Simulation summary

According to r2SCAN+U, Ni3TiO5 in P21/m has a volume of 10.3 Å³/atom.

At the r2SCAN level, Ti2CrMn (331) in Fm-3m shows a surface energy of 2.18 J/m2.

At the r2SCAN level, CoSn2Si2 in Pmmn shows a volume of 18.3 Å³/atom.

According to r2SCAN, MgFe2Ir4Al in I41/amd has a bulk modulus of 233 GPa.

At the r2SCAN level, SrSc2SiO6 in Pnma shows a formation energy of -3.51 eV/atom.

According to r2SCAN+rVV10, CaMg3Hg2Bi4 in P2/m has a formation energy of -0.28 eV/atom.

At the r2SCAN level, Rb2CdOF2 (114) in Immm shows a surface energy of 0.30 J/m2.

According to r2SCAN, In4C in P-1 has a magnetic moment of 0.00 μB/atom.